| Formula | Space group | System | Theory | Remark | Result |
|---|---|---|---|---|---|
| freestanding corundum-type Al2O3 (α phase, R-3c) nanosheet with (10-10) faces and a thickness of 12 cation layers | - | indexed on a 4.8 × 4.8 × 13.0 Å cell, with 6 H2O taken up on each face per 62 Å² cell | r2SCAN on r2SCAN+rVV10 geometries | not checked against measurements; sensitive to the arrangement of H | absolute value of the vacuum-level discontinuity across the film 0.00 eV |
| amorphous HfO2 on monolayer MoS2 | - | O atom (bonded to 2 Hf at 1.89 to 2.07 Å with an angle of 144°; 0.0 Å from the defect's centre; 2.0 Å into the amorphous HfO2 from the interface) at an O dangling bond (backed by one Hf) (charge -1; 2.0 Å into the amorphous HfO2 from the interface) in a stack | r2SCAN ΔSCF on HSE06+D3(BJ) geometries | atoms' shifts narrowly missed their lab check; one small model of the interface | O 1s core-level shift relative to the same atom in the defect-free structure -1.53 eV |
| adsorbate-free β-Si3N4(0001) | - | etch step CF3I(g) → CF2 (on 1 N) + F (on 1 Si) + I (on 1 Si) (CF3I breaking its C-I bond), 1.50 nm² cell | r2SCAN+rVV10 | the surface is metastable, as it has a lower form | shift in the cell's outward dipole moment in the adsorbed-product state, referenced to the surface before the step 0.15 e Å |
| Ir thermal ALD on Ir(111) with IrCl3 as the precursor and H2O as the co-reactant | - | doses: 10 Pa for 2 s then 100 Pa for 10 s, with 5 s purges | a mean-field microkinetic model on optB88-vdW//rev-vdW-DF2 (worse than guessing on published processes) | this model missed its lab check; unlimited, CVD-like growth from an endless supply of gas | net Ir GPC at 400 °C 1400 atoms/nm² |
| bare monoclinic HfO2(-111) | - | C atom (bonded to O and Mo, and to O of the surface) of intact adsorbed Mo(CO)6, coverage 0.76 per nm² | r2SCAN ΔSCF on r2SCAN+rVV10 geometries | not checked against measurements; less sure, as electrons probably drifted into a level that the hole pulls down | core-level C 1s binding-energy shift (relative to C bonded to O and Mo in gaseous hexacarbonylmolybdenum) -1.32 eV; final-state (screening) part of the C 1s shift (relative to C bonded to O and Mo in gaseous hexacarbonylmolybdenum) -1.30 eV |
| 1T-HfS2 monolayer, free-standing, with one top-side S point vacancy and one Pt atom | - | where it lands from below | r2SCAN+rVV10 | this method missed its lab check | signed height from the midplane of the layer, positive above -1.16 Å |
| H at the (11-24)[1-100] symmetric tilt grain boundary in hcp Ru | - | interstitial, 3.1 solute atoms per nm² | r2SCAN + Landauer transport | this method missed its lab check on pure metals' clean boundaries; may not be converged | ΔRA relative to the clean boundary -0.034 fΩ m²; specific resistance (resistance × area) 0.709 fΩ m²; average electron reflection coefficient 55.5 %; Landauer G/A 0.7835 ×10¹⁵ S/m² |
| non-crystalline In–Ga–Zn oxide with [In]:[Ga]:[Zn] = 4:1:1 | - | In atom (neighbours O at 2.07, 2.17, 2.21 and 2.24 Å; nearest metal Zn at 2.91 Å; 2.64 Å from the defect) with the most spin in its sphere at an O vacancy (charge +1; the missing O was bonded to 3 In and 2 Zn; nearest metals In at 2.4 Å, Zn at 2.4 Å, In at 2.5 Å, Zn at 2.5 Å and In at 2.6 Å) | r2SCAN | a learned potential made the glass; it may ionize in a larger cell; this form is never the stable one in HSE06 | s-channel spin population in the atom's projector augmented-wave sphere 0.117 electrons; p component of the local spin magnetization in the PAW sphere 0.062 electrons; nd↑ − nd↓ in the atom's PAW sphere 0.002 electrons |
| Co | P63/mmc | free-standing 0.74 nm thick (11-20) film, 6 atomic layers, 300 K, current along [1-100] | RPBE on rescaled PBEsol geometries | not checked against measurements | ballistic electrical conductance per unit transverse length 7.70 G₀/nm; ballistic conductance normalised to cross-sectional area 0.791 ×10¹⁵ S/m²; ballistic conductance per unit area normalised by its bulk value 0.764; σ/σ_bulk in the constant relaxation time approximation with τ = τ_bulk 0.847; G↑/(G↑ + G↓) in the ballistic limit (↑ = majority spin) 59 % |
| coincidence interface of Cu(111) with Ta-terminated rock-salt TaN(111) | - | matched at 13:9 surface cells, rotated by 13.9°, TaN strained by -2.3% and -2.3% | r2SCAN | not checked against measurements; an idealized interface; the partner has distorted | work of separation between the interfacial Cu layer and the rest of the Cu 2.90 J m⁻² |
| the gas-phase dissociative electron attachment e⁻ + MoCl2(NMe2) → MoCl(NMe2) + Cl⁻ | - | - | PBE0-D3(BJ)//ωB97X-D3(BJ) | not checked against measurements | reaction threshold energy from thermochemistry at 0 K 0.78 eV |
| an O vacancy near the interface of SiO2 on 4H-SiC(11-20) | - | 3.9 Å into the amorphous SiO2 from interface 1, at a site bonded to 2 Si | HISS | one site in one model; shallow levels aren't counted | equilibrium defect charge for any Fermi-level position in the band gap of 4H-SiC 0.00 e |
| a-InGaZnO4 (cooling rate 270 K/ps) | - | In atom (bonded to 6 O; 3.98 Å from the defect) at an O vacancy holding two H (charge +2; as one H on metal and a hydroxyl; the missing O was bonded to 2 In and 2 Zn; nearest metals Zn at 1.7 Å, Zn at 1.9 Å, In at 2.9 Å, In at 3.4 Å and Ga at 3.5 Å) | r2SCAN | not checked against measurements; a learned potential made the glass; includes a lasting rearrangement of the glass; without the cell's charged background, about 0.2 eV higher per unit of positive charge; with the core hole its sign may differ | initial-state In 1s core-level binding energy shift relative to the In average in the defect-free film -0.36 eV; change in the atom's initial-state In 1s binding energy on introducing the defect -0.09 eV |
| clean, stepped (001) surface of silicon (2×1, SB steps, rebonded edge) | - | reaction SiH2(g) → SiH2* (addition to dangling bonds; the Si atom bridges the two sites) at two neighbouring rebonded atoms at a step's foot (bare Si and bare Si), 4.73 nm² cell | r2SCAN+rVV10 | not checked against measurements; a structure isn't fully relaxed; the steps were kept buckled, though a level form with spins is lower in some methods | reaction energy from separated reactants to product -4.04 eV |
| gaseous Ir(SiH2Cl)(EtCp)Cl | - | - | ωB97X-D3(BJ) | - | molecular dipole moment 6.17 D |
| amorphous-phase AlN | - | reaction Al-N + H2 → Al-H + H-N of one molecule with one Al-N bond, at the bond with the lowest transition state found | r2SCAN+rVV10 | barely checked against measurements; a learned potential made the glass; probably about 0.2 eV too low, to judge by coupled cluster on molecules; the search is unsure in glasses with a metal; the molecule may have easier ways to react | barrier height from the molecule's lowest-energy configuration adjacent to the bond 0.32 eV |
| the gas-phase ion-pair formation e⁻ + Ru(CO)3(thf) → Ru(CO)3⁻ + THF⁺ + e⁻ | - | thf: tetrahydrofuran | PBE0-D3(BJ)//ωB97X-D3(BJ) | not checked against measurements | reaction threshold energy from thermochemistry at 0 K 8.47 eV |
| IrSi | Pnma | H trapped at a vacancy of Si | r2SCAN+rVV10 on rescaled r2SCAN geometries | not checked against measurements | log10 of the vacancy concentration per host atom required to trap 50% of the H at 100 °C -15.7; log10 of the vacancy concentration per host atom required to trap 50% of the H at 400 °C -8.6; log10 of the vacancy concentration per host atom required to trap 50% of the H at 800 °C -5.2 |
| CH3OH adsorbed on the Si-terminated (10-11) surface of hexagonal MoSi2 | - | - | optB88-vdW//rev-vdW-DF2 | the same calculation in rev-vdW-DF2 missed its lab check | ΔE_ads (negative for stable adsorption) -0.63 eV; E_form (ref. CH4(g), H2O(g), H2(g)) 0.52 eV |
| gas-phase dissociative ionization e⁻ + GeCl(OMe) → Ge(OMe) + Cl⁺ + 2 e⁻ | - | - | CCSD(T)//ωB97X-D3(BJ) | not checked against measurements | reaction threshold energy from thermochemistry at 0 K 17.17 eV |
| rhombohedral Al2Li3 | R-3m | r2SCAN structure | r2SCAN + Boltzmann transport with a constant relaxation time | this method missed its lab check on Hall coefficients for a constant mean free path | ordinary low-field Hall coefficient RH for B ∥ a at 295 K (negative for electrons) 1.69 ×10⁻¹⁰ m³/C; low-field ordinary Hall coefficient RH at 295 K for B ∥ c 4.53 ×10⁻¹⁰ m³/C; ordinary Hall effect (OHE) coefficient averaged over orientations at 295 K (weak field, negative for electrons) 2.63 ×10⁻¹⁰ m³/C |
| amorphous SiO2 with 4.1 OH/nm² | - | reaction ethanedithiol → C2H5S2* + H* (by S-H scission, opening one of the surface's Si-O bonds; ethanedithiol = 1,2-ethanedithiol), 1.45 nm² cell | rev-vdW-DF2//r2SCAN+rVV10 | r2SCAN+rVV10 missed its lab check on barriers; one patch of a glass that a learned potential made; the slab has a lower form | activation barrier from the adsorbed state 1.46 eV; energy of the transition state with respect to the separated reactants 0.58 eV |
| gas-phase reaction GeH3(vinyl) → GeH2 + C2H4 | - | - | ωB97M(2)//PBE0-D3(BJ) | not checked against measurements | 298 K reaction enthalpy 141.8 kJ/mol |
| anion dissociation (RuF2Cl2⁻ → RuF2Cl⁻ + Cl, gas phase) | - | - | ωB97M-V//ωB97X-D3(BJ) | not checked against measurements | E_diss at 0 K 3.52 eV |
| bare (001) face of GaAs with the β-type centered (4×4) reconstruction | - | neutral Si atom on Ga's site, 1.28 nm² cell | RPBE//r2SCAN+rVV10 | r2SCAN+rVV10 missed its lab check | segregation energy from the ninth atomic layer to the third atomic layer (negative if favourable) -0.69 eV; segregation energy from the ninth atomic layer to the fifth atomic layer (negative if favourable) -0.26 eV; segregation energy from the ninth atomic layer to the seventh atomic layer (negative if favourable) -0.12 eV |
| gas-phase ion-pair formation e⁻ + AlMe3(NHMe2) → AlMe2(NHMe2)⁺ + CH3⁻ + e⁻ | - | - | B2GP-PLYP-D3(BJ)//ωB97X-D3(BJ) | not checked against measurements | reaction threshold energy from thermochemistry at 0 K 8.32 eV |
| an isolated pair of neutral Ca and Tl atoms | - | lowest electronic state found, relative to the separate atoms | scalar-relativistic Hartree-Fock | not checked against measurements | pair interaction energy at an interatomic distance of 0.3 Å 9248.9 eV; pair interaction energy at an interatomic distance of 0.35 Å 6228.6 eV; pair interaction energy at an interatomic distance of 0.4 Å 4302.7 eV; pair interaction energy at an interatomic distance of 0.45 Å 3050.4 eV; pair interaction energy at an interatomic distance of 0.5 Å 2225.7 eV; pair interaction energy at an interatomic distance of 0.6 Å 1265.6 eV |
| gaseous IrI2 | - | name: iridium diiodide | r2SCAN-D4//ωB97X-D3(BJ) | not checked against measurements; a ground state's spin is unsure | adiabatic IP 8.92 eV |
| single W atom on bicrystalline freestanding monolayer h-BN, 21.8° tilt boundary, 5-7 ring structure with B-B bonds | - | - | r2SCAN+rVV10 | this method missed its lab check | adsorption energy at the most stable site, relative to the isolated atom (positive = bound) 0.96 eV; transition-state energy relative to the isolated atom, for passage through the sheet 0.68 eV; relative energy of the deepest site (zero: W atom in its bulk) 7.40 eV; formation energy of the pass-through transition state, referenced to bulk W 9.04 eV; lowest-energy-site energy with respect to an adatom on the pristine monolayer -0.62 eV; transition-state energy of through-layer migration, adatom on the pristine layer as reference 1.03 eV |
| Hf0.5Zr0.5O2 in the tetragonal P42/nmc phase with 6.25% titanium substitution on the cation sublattice | - | clamped to the polar phase's (001) plane at 0% biaxial strain, in its own lowest orientation, one quasi-random Hf15Zr15Ti2O64 cell | LDA | the same calculation in r2SCAN+rVV10 missed its lab check | total energy difference with respect to the Pca2_1 ferroelectric film 38.7 meV per formula unit |
| pristine W(110) | - | MoCl5 adsorbed on a full inhibitor layer of diethyl disulfide (bound by Et2S2 → 2 C2H5S*; 2.7 per nm²), 1.48 nm² cell | transition-state theory on r2SCAN+rVV10 | not checked against measurements; the inhibitors move aside, over an unknown barrier; with estimated vibrations | Arrhenius activation energy of molecular desorption at 400 °C 3.87 eV; log10 of the prefactor of molecular desorption in s⁻¹ at 400 °C 18.7; log10(k_des/s⁻¹) for molecular desorption at 250 °C -18.7; log10(k_des/s⁻¹) for molecular desorption at 400 °C -10.3; log10(k_des/s⁻¹) for molecular desorption at 550 °C -5.0 |
| the gas-phase dissociative ionization e⁻ + SnClBr3 → SnBr3⁺ + Cl + 2 e⁻ | - | - | B2GP-PLYP-D3(BJ)//ωB97X-D3(BJ) | not checked against measurements | reaction threshold energy from thermochemistry at 0 K 11.64 eV |